Relaxed structures from a DFT study of Cd on Al's site at the threading edge (a-type) dislocation in AlN (P63mc)

They can include metastable forms and reference structures, such as a clean host or a free molecule. Learned potentials proposed many of the starting structures, and made any amorphous part.

The defect in the dipole's cell (Al339CdN340, charge -1), relaxed in r2SCAN:
680
Lattice="26.4386 0 -0.0002 1.6211 26.9622 -0.0001 0 0 9.9566" pbc="T T T"
Al 18.096 19.348 0.004
Al 20.098 21.993 0.017
N 8.985 9.06 1.825
N 22.199 16.227 1.837
N 25.091 16.404 1.849
N 20.857 19.043 1.762
N 23.568 18.995 1.77
N 24.188 21.924 1.829
N 20.108 21.968 1.846
N 18.909 0.207 1.902
N 22.181 0.174 1.899
N 25.488 0.276 1.898
N 2.369 0.427 1.898
N 15.594 0.372 1.903
N 5.691 0.593 1.9
N 12.278 0.558 1.903
N 8.985 0.66 1.903
N 20.563 2.833 1.897
N 23.802 2.842 1.897
N 0.639 2.944 1.897
N 17.316 2.909 1.9
N 3.953 3.105 1.9
N 14.018 3.077 1.902
N 7.315 3.305 1.904
N 10.666 3.292 1.905
N 19.003 5.525 1.895
N 22.185 5.487 1.892
N 25.375 5.528 1.894
N 15.798 5.641 1.901
N 2.164 5.652 1.899
N 5.459 5.866 1.908
N 12.518 5.854 1.909
N 8.984 6.248 1.935
N 20.658 8.191 1.883
N 23.724 8.188 1.882
N 17.614 8.288 1.886
N 26.779 8.28 1.883
N 3.339 8.467 1.881
N 14.627 8.469 1.884
N 11.755 8.747 1.861
N 6.212 8.754 1.859
N 22.194 10.883 1.871
N 25.181 10.941 1.872
N 19.212 10.957 1.875
N 1.689 11.124 1.876
N 16.272 11.143 1.88
N 4.592 11.375 1.873
N 13.372 11.38 1.876
N 7.488 11.622 1.861
N 10.48 11.622 1.862
N 20.719 13.609 1.86
N 23.674 13.592 1.856
N 17.805 13.815 1.874
N 26.596 13.779 1.867
N 3.062 14.028 1.874
N 14.899 14.046 1.88
N 5.989 14.239 1.872
N 11.975 14.245 1.875
N 8.983 14.312 1.873
N 19.316 16.462 1.864
N 1.533 16.686 1.87
N 16.425 16.718 1.879
N 4.474 16.883 1.876
N 13.485 16.898 1.881
N 7.471 16.985 1.878
N 10.49 16.99 1.88
N 26.35 19.335 1.866
N 18.043 19.378 1.884
N 2.867 19.515 1.875
N 15.08 19.545 1.885
N 5.904 19.632 1.882
N 12.047 19.648 1.886
N 8.977 19.678 1.885
N 16.944 22.111 1.903
N 27.381 22.052 1.893
N 4.175 22.213 1.89
N 7.377 22.309 1.891
N 10.561 22.326 1.893
N 13.744 22.259 1.896
N 22.156 24.442 1.906
N 18.782 24.645 1.908
N 25.531 24.58 1.901
N 2.412 24.726 1.895
N 15.479 24.815 1.901
N 5.708 24.88 1.895
N 12.213 24.942 1.899
N 8.968 24.964 1.897
Al 22.204 18.005 2.402
Al 25.006 18.193 2.439
Cd 22.178 20.886 2.354
Al 25.785 21.078 2.435
Al 18.929 2.013 2.477
Al 22.181 1.978 2.476
Al 25.458 2.067 2.477
Al 2.324 2.218 2.478
Al 15.638 2.168 2.48
Al 5.661 2.395 2.478
Al 12.313 2.364 2.48
Al 8.988 2.474 2.479
Al 20.586 4.629 2.479
Al 23.787 4.638 2.478
Al 0.575 4.734 2.48
Al 17.378 4.707 2.48
Al 3.848 4.892 2.482
Al 14.121 4.869 2.484
Al 7.212 5.098 2.502
Al 10.774 5.084 2.504
Al 19.105 7.321 2.482
Al 22.19 7.282 2.48
Al 25.281 7.324 2.48
Al 1.91 7.442 2.484
Al 16.052 7.436 2.485
Al 4.906 7.63 2.487
Al 13.063 7.623 2.488
Al 7.727 7.935 2.495
Al 10.237 7.927 2.495
Al 20.684 9.984 2.477
Al 23.703 9.98 2.476
Al 17.688 10.085 2.481
Al 26.707 10.075 2.478
Al 3.222 10.265 2.479
Al 14.744 10.271 2.481
Al 6.121 10.529 2.477
Al 11.845 10.525 2.478
Al 8.984 10.76 2.476
Al 19.214 12.745 2.474
Al 22.193 12.666 2.468
Al 25.179 12.727 2.47
Al 1.677 12.921 2.473
Al 16.289 12.944 2.478
Al 4.585 13.165 2.476
Al 13.379 13.171 2.479
Al 7.502 13.374 2.48
Al 10.464 13.374 2.481
Al 20.707 15.384 2.461
Al 23.684 15.365 2.455
Al 17.809 15.611 2.474
Al 26.597 15.569 2.465
Al 3.055 15.824 2.473
Al 14.907 15.843 2.48
Al 5.995 16.015 2.479
Al 11.967 16.021 2.482
Al 8.981 16.084 2.481
Al 19.41 18.26 2.461
Al 1.434 18.484 2.467
Al 16.518 18.517 2.48
Al 4.411 18.669 2.475
Al 13.539 18.685 2.481
Al 7.449 18.767 2.478
Al 10.505 18.772 2.48
Al 18.521 21.132 2.471
Al 2.601 21.287 2.463
Al 15.305 21.323 2.476
Al 5.799 21.414 2.472
Al 12.134 21.433 2.477
Al 8.972 21.463 2.475
Al 23.903 23.638 2.451
Al 20.412 23.686 2.47
Al 27.226 23.831 2.463
Al 17.091 23.898 2.475
Al 4.092 23.996 2.47
Al 13.818 24.048 2.477
Al 7.353 24.097 2.474
Al 10.584 24.116 2.476
Al 22.162 26.271 2.469
Al 18.841 26.431 2.481
Al 25.478 26.362 2.474
Al 2.359 26.512 2.474
Al 15.524 26.611 2.477
Al 5.679 26.672 2.474
Al 12.234 26.743 2.477
Al 8.968 26.763 2.476
N 7.696 7.843 4.347
N 10.269 7.837 4.348
N 8.984 10.73 4.334
N 23.693 15.332 4.33
N 20.694 15.352 4.337
N 22.191 17.935 4.278
N 24.997 18.175 4.325
N 18.925 2.035 4.389
N 22.183 2.001 4.387
N 25.458 2.089 4.387
N 2.327 2.247 4.388
N 15.636 2.189 4.391
N 5.666 2.424 4.393
N 12.308 2.389 4.395
N 8.988 2.497 4.394
N 20.587 4.642 4.382
N 17.38 4.72 4.386
N 23.787 4.653 4.382
N 0.572 4.751 4.383
N 3.844 4.913 4.389
N 14.125 4.886 4.391
N 7.227 5.129 4.397
N 10.756 5.117 4.398
N 19.109 7.317 4.374
N 22.19 7.282 4.373
N 25.277 7.322 4.372
N 1.896 7.434 4.371
N 16.065 7.425 4.374
N 4.875 7.605 4.366
N 13.095 7.596 4.368
N 20.68 9.971 4.365
N 23.705 9.968 4.364
N 17.682 10.068 4.369
N 26.713 10.06 4.365
N 3.228 10.244 4.367
N 14.738 10.249 4.37
N 6.126 10.499 4.357
N 11.841 10.495 4.36
N 22.192 12.647 4.353
N 19.2 12.723 4.36
N 25.192 12.706 4.355
N 1.692 12.9 4.363
N 16.275 12.923 4.369
N 4.601 13.142 4.364
N 13.366 13.148 4.368
N 7.51 13.353 4.356
N 10.457 13.353 4.357
N 17.803 15.596 4.363
N 26.607 15.551 4.352
N 3.067 15.803 4.363
N 14.897 15.822 4.371
N 6.004 16 4.365
N 11.959 16.006 4.368
N 8.982 16.072 4.366
N 19.432 18.254 4.354
N 1.427 18.465 4.36
N 16.53 18.5 4.373
N 4.41 18.661 4.37
N 13.543 18.676 4.376
N 7.45 18.764 4.373
N 10.506 18.768 4.375
N 18.579 21.135 4.403
N 25.739 21.077 4.389
N 2.586 21.296 4.382
N 15.324 21.33 4.39
N 5.796 21.424 4.381
N 12.14 21.44 4.384
N 8.973 21.472 4.381
N 20.455 23.69 4.396
N 23.852 23.654 4.389
N 17.097 23.918 4.392
N 27.221 23.857 4.383
N 4.093 24.02 4.384
N 7.356 24.118 4.385
N 10.586 24.134 4.386
N 13.819 24.067 4.389
N 22.16 26.304 4.39
N 18.845 26.443 4.395
N 25.471 26.378 4.391
N 2.361 26.542 4.387
N 15.521 26.636 4.393
N 5.683 26.701 4.388
N 8.971 26.787 4.389
N 12.232 26.765 4.391
N 22.193 20.763 4.815
Al 5.443 5.874 4.942
Al 12.532 5.86 4.944
Al 8.982 6.304 4.865
Al 8.985 9.002 4.946
Al 22.2 16.226 4.925
Al 25.073 16.408 4.946
Al 18.909 0.226 4.965
Al 22.182 0.193 4.963
Al 25.482 0.29 4.964
Al 15.6 0.385 4.967
Al 2.366 0.452 4.964
Al 5.691 0.615 4.963
Al 12.279 0.577 4.965
Al 8.985 0.677 4.963
Al 20.564 2.848 4.965
Al 17.318 2.927 4.965
Al 23.803 2.861 4.964
Al 0.635 2.964 4.963
Al 3.95 3.129 4.962
Al 14.021 3.096 4.963
Al 7.314 3.329 4.956
Al 10.667 3.316 4.957
Al 19.009 5.533 4.964
Al 22.186 5.497 4.964
Al 25.371 5.54 4.962
Al 15.81 5.649 4.96
Al 2.151 5.663 4.959
Al 20.66 8.191 4.965
Al 23.723 8.189 4.964
Al 17.619 8.282 4.967
Al 26.775 8.277 4.965
Al 3.331 8.454 4.967
Al 14.635 8.454 4.969
Al 6.215 8.719 4.959
Al 11.753 8.711 4.96
Al 19.207 10.949 4.966
Al 22.194 10.879 4.963
Al 25.185 10.935 4.963
Al 1.696 11.112 4.965
Al 16.266 11.129 4.968
Al 4.602 11.355 4.965
Al 13.362 11.358 4.967
Al 7.498 11.594 4.965
Al 10.47 11.594 4.966
Al 20.716 13.603 4.959
Al 23.677 13.586 4.956
Al 17.801 13.806 4.965
Al 26.602 13.771 4.959
Al 3.073 14.011 4.963
Al 14.889 14.027 4.968
Al 6 14.221 4.967
Al 11.964 14.226 4.969
Al 8.983 14.298 4.967
Al 19.339 16.466 4.956
Al 1.528 16.672 4.96
Al 16.432 16.702 4.97
Al 4.474 16.869 4.967
Al 13.485 16.883 4.972
Al 7.471 16.976 4.969
Al 10.489 16.98 4.971
Al 23.482 19.005 4.96
Al 20.971 19.076 5.016
Al 26.291 19.311 4.954
Al 18.102 19.357 4.971
Al 2.838 19.505 4.967
Al 15.107 19.534 4.976
Al 5.893 19.63 4.969
Al 12.056 19.644 4.973
Al 8.976 19.678 4.971
Al 23.962 21.855 5.016
Al 16.996 22.117 4.974
Al 27.331 22.059 4.959
Al 4.158 22.224 4.964
Al 7.373 22.32 4.967
Al 10.565 22.335 4.969
Al 13.761 22.266 4.97
Al 22.16 24.475 4.96
Al 18.808 24.626 4.971
Al 25.505 24.562 4.962
Al 2.401 24.743 4.963
Al 15.489 24.828 4.969
Al 5.704 24.899 4.965
Al 8.969 24.981 4.966
Al 12.217 24.957 4.967
Al 20.331 21.904 5.071
N 11.756 8.747 6.839
N 6.211 8.754 6.837
N 8.985 9.061 6.803
N 22.194 10.883 6.849
N 25.181 10.941 6.85
N 7.487 11.622 6.839
N 10.48 11.622 6.84
N 20.721 13.61 6.837
N 23.674 13.591 6.832
N 26.592 13.785 6.845
N 22.203 16.214 6.785
N 25.075 16.419 6.823
N 19.338 16.482 6.838
N 1.527 16.689 6.848
N 23.538 19.041 6.801
N 26.34 19.334 6.831
N 18.063 19.38 6.849
N 18.91 0.207 6.88
N 22.18 0.171 6.878
N 25.482 0.265 6.877
N 2.367 0.425 6.876
N 15.597 0.368 6.88
N 5.69 0.592 6.878
N 12.279 0.557 6.881
N 8.985 0.659 6.881
N 20.564 2.832 6.875
N 23.801 2.841 6.875
N 0.637 2.94 6.876
N 17.317 2.909 6.878
N 3.953 3.104 6.878
N 14.019 3.076 6.88
N 7.315 3.305 6.882
N 10.667 3.292 6.883
N 19.004 5.524 6.873
N 22.185 5.486 6.871
N 25.375 5.527 6.872
N 15.798 5.641 6.879
N 2.163 5.651 6.877
N 5.458 5.865 6.886
N 12.518 5.854 6.888
N 8.984 6.248 6.913
N 20.658 8.191 6.862
N 23.724 8.187 6.861
N 17.614 8.288 6.864
N 26.779 8.28 6.861
N 3.338 8.467 6.86
N 14.627 8.47 6.862
N 19.212 10.958 6.853
N 1.688 11.127 6.854
N 16.274 11.146 6.859
N 4.592 11.376 6.851
N 13.372 11.38 6.854
N 17.811 13.823 6.853
N 3.06 14.029 6.852
N 14.901 14.047 6.858
N 5.988 14.239 6.851
N 11.976 14.245 6.854
N 8.983 14.312 6.851
N 16.433 16.722 6.858
N 4.471 16.883 6.854
N 13.489 16.898 6.86
N 7.47 16.985 6.857
N 10.491 16.99 6.858
N 20.934 19.128 6.865
N 2.861 19.515 6.853
N 15.089 19.545 6.864
N 5.902 19.632 6.86
N 12.05 19.648 6.864
N 8.977 19.678 6.863
N 24.042 21.83 6.9
N 20.207 21.919 6.917
N 16.958 22.111 6.876
N 27.365 22.05 6.862
N 4.171 22.212 6.867
N 7.376 22.308 6.869
N 10.562 22.325 6.871
N 13.748 22.258 6.873
N 22.154 24.448 6.881
N 25.509 24.544 6.875
N 18.792 24.63 6.882
N 2.407 24.721 6.873
N 15.482 24.813 6.88
N 5.706 24.879 6.873
N 12.214 24.942 6.877
N 8.968 24.964 6.875
Al 22.414 20.584 7.275
Al 22.194 12.664 7.446
Al 25.179 12.726 7.448
Al 20.712 15.38 7.439
Al 23.683 15.357 7.435
Al 26.589 15.576 7.444
Al 22.209 17.936 7.416
Al 25.012 18.199 7.426
Al 19.43 18.281 7.438
Al 1.429 18.486 7.448
Al 18.544 21.137 7.421
Al 25.793 21.069 7.425
Al 2.596 21.288 7.441
Al 15.312 21.325 7.448
Al 5.797 21.414 7.449
Al 23.86 23.622 7.449
Al 20.427 23.672 7.446
Al 27.221 23.826 7.446
Al 17.097 23.896 7.45
Al 4.09 23.995 7.449
Al 25.469 26.342 7.45
Al 18.929 2.012 7.455
Al 22.181 1.975 7.454
Al 25.455 2.06 7.455
Al 2.323 2.216 7.456
Al 15.639 2.165 7.457
Al 5.661 2.395 7.456
Al 12.313 2.363 7.457
Al 8.988 2.474 7.457
Al 20.586 4.628 7.457
Al 23.787 4.637 7.456
Al 0.574 4.732 7.458
Al 17.378 4.706 7.459
Al 3.848 4.891 7.461
Al 14.121 4.868 7.462
Al 7.212 5.097 7.48
Al 10.774 5.084 7.482
Al 19.105 7.321 7.46
Al 22.19 7.282 7.458
Al 25.281 7.323 7.459
Al 1.909 7.442 7.462
Al 16.052 7.436 7.464
Al 4.905 7.63 7.465
Al 13.064 7.623 7.466
Al 7.727 7.935 7.474
Al 10.238 7.927 7.473
Al 20.684 9.983 7.455
Al 23.703 9.979 7.454
Al 17.689 10.086 7.459
Al 26.707 10.075 7.456
Al 3.221 10.266 7.457
Al 14.745 10.272 7.459
Al 6.12 10.53 7.455
Al 11.846 10.526 7.456
Al 8.984 10.76 7.454
Al 19.215 12.745 7.452
Al 1.674 12.924 7.452
Al 16.292 12.948 7.456
Al 4.584 13.165 7.454
Al 13.381 13.172 7.457
Al 7.501 13.374 7.459
Al 10.465 13.375 7.46
Al 17.822 15.623 7.451
Al 3.052 15.825 7.452
Al 14.913 15.845 7.458
Al 5.993 16.015 7.457
Al 11.969 16.022 7.46
Al 8.981 16.084 7.459
Al 16.534 18.521 7.457
Al 4.408 18.669 7.453
Al 13.545 18.685 7.459
Al 7.449 18.767 7.456
Al 10.506 18.772 7.458
Al 12.136 21.433 7.454
Al 8.972 21.463 7.453
Al 13.82 24.047 7.454
Al 7.353 24.097 7.452
Al 10.585 24.116 7.454
Al 22.161 26.271 7.451
Al 18.844 26.423 7.45
Al 2.357 26.508 7.452
Al 15.526 26.61 7.454
Al 5.678 26.671 7.453
Al 12.235 26.742 7.455
Al 8.968 26.763 7.454
N 1.896 7.433 9.349
N 4.875 7.605 9.344
N 13.094 7.596 9.346
N 7.696 7.843 9.325
N 10.269 7.837 9.326
N 20.68 9.97 9.343
N 23.706 9.967 9.342
N 17.681 10.066 9.347
N 26.714 10.058 9.343
N 3.228 10.244 9.345
N 14.738 10.249 9.348
N 6.126 10.499 9.336
N 11.841 10.495 9.338
N 8.984 10.73 9.312
N 22.192 12.643 9.331
N 19.198 12.719 9.337
N 25.194 12.701 9.332
N 1.692 12.9 9.34
N 16.274 12.922 9.346
N 4.601 13.141 9.342
N 13.365 13.148 9.346
N 7.51 13.353 9.334
N 10.456 13.353 9.336
N 20.693 15.342 9.317
N 23.697 15.32 9.311
N 26.606 15.55 9.328
N 17.803 15.593 9.338
N 3.068 15.802 9.341
N 14.897 15.822 9.348
N 6.004 16 9.343
N 11.959 16.006 9.346
N 8.982 16.071 9.344
N 22.208 17.866 9.253
N 19.404 18.239 9.306
N 25.017 18.166 9.287
N 1.433 18.465 9.338
N 4.412 18.66 9.347
N 22.467 20.639 9.3
N 25.798 21.071 9.345
N 18.926 2.037 9.367
N 22.183 2 9.365
N 25.458 2.089 9.364
N 2.327 2.247 9.366
N 15.634 2.194 9.368
N 5.666 2.424 9.371
N 12.307 2.391 9.373
N 8.988 2.498 9.373
N 20.587 4.642 9.361
N 17.38 4.721 9.364
N 23.787 4.652 9.36
N 0.572 4.75 9.361
N 3.844 4.913 9.367
N 14.124 4.888 9.369
N 7.227 5.129 9.375
N 10.755 5.117 9.376
N 19.109 7.317 9.352
N 22.19 7.281 9.351
N 25.277 7.322 9.35
N 16.065 7.425 9.352
N 16.525 18.501 9.352
N 13.54 18.676 9.354
N 7.451 18.763 9.351
N 10.505 18.768 9.352
N 18.509 21.131 9.356
N 2.597 21.298 9.357
N 15.308 21.331 9.365
N 5.798 21.425 9.358
N 12.136 21.44 9.362
N 8.973 21.472 9.359
N 20.424 23.734 9.367
N 23.853 23.666 9.36
N 17.089 23.922 9.372
N 27.223 23.856 9.363
N 4.094 24.021 9.362
N 7.356 24.118 9.363
N 10.585 24.134 9.364
N 13.816 24.068 9.367
N 22.158 26.303 9.372
N 25.472 26.377 9.364
N 2.362 26.543 9.364
N 18.837 26.46 9.368
N 15.519 26.64 9.37
N 5.684 26.702 9.366
N 8.971 26.788 9.367
N 12.231 26.766 9.369
Al 8.982 6.304 9.843
Al 18.908 0.229 9.943
Al 22.183 0.191 9.94
Al 25.482 0.29 9.941
Al 15.595 0.394 9.945
Al 2.366 0.453 9.942
Al 5.691 0.616 9.942
Al 12.277 0.579 9.943
Al 8.985 0.678 9.942
Al 20.565 2.848 9.943
Al 17.317 2.928 9.943
Al 23.803 2.86 9.942
Al 0.635 2.964 9.941
Al 3.95 3.129 9.94
Al 14.02 3.099 9.941
Al 7.314 3.33 9.934
Al 10.666 3.317 9.935
Al 19.009 5.533 9.942
Al 22.186 5.496 9.942
Al 25.371 5.54 9.94
Al 15.809 5.649 9.938
Al 2.152 5.663 9.937
Al 5.443 5.874 9.92
Al 12.532 5.861 9.922
Al 20.66 8.19 9.944
Al 23.723 8.188 9.943
Al 17.618 8.281 9.946
Al 26.775 8.276 9.943
Al 3.331 8.454 9.945
Al 14.635 8.454 9.947
Al 6.215 8.719 9.937
Al 11.753 8.711 9.938
Al 8.984 9.002 9.924
Al 19.206 10.946 9.945
Al 22.194 10.876 9.942
Al 25.186 10.932 9.942
Al 1.696 11.112 9.942
Al 16.266 11.128 9.945
Al 4.602 11.354 9.943
Al 13.362 11.358 9.945
Al 7.498 11.594 9.943
Al 10.469 11.594 9.944
Al 20.713 13.595 9.939
Al 23.68 13.578 9.937
Al 17.8 13.805 9.942
Al 26.602 13.771 9.937
Al 3.072 14.01 9.941
Al 14.889 14.026 9.946
Al 6 14.221 9.945
Al 11.964 14.226 9.947
Al 8.982 14.298 9.945
Al 22.203 16.195 9.939
Al 25.072 16.41 9.928
Al 19.338 16.461 9.937
Al 1.528 16.671 9.938
Al 16.431 16.701 9.946
Al 4.474 16.869 9.945
Al 7.471 16.976 9.947
Al 10.488 16.98 9.949
Al 20.973 19.027 9.908
Al 23.486 19.007 9.906
Al 26.295 19.308 9.941
Al 2.841 19.506 9.945
Al 5.895 19.63 9.947
Al 8.976 19.678 9.949
Al 24.01 21.823 9.914
Al 27.346 22.057 9.943
Al 4.162 22.225 9.943
Al 7.374 22.32 9.945
Al 10.563 22.335 9.947
Al 13.751 22.267 9.949
Al 22.161 24.469 9.942
Al 25.503 24.562 9.944
Al 2.403 24.744 9.942
Al 15.482 24.833 9.947
Al 5.705 24.9 9.943
Al 8.969 24.981 9.944
Al 12.214 24.958 9.945
Al 13.484 16.883 9.95
Al 15.101 19.533 9.953
Al 12.054 19.644 9.951
Al 16.955 22.121 9.955
Al 18.785 24.663 9.954
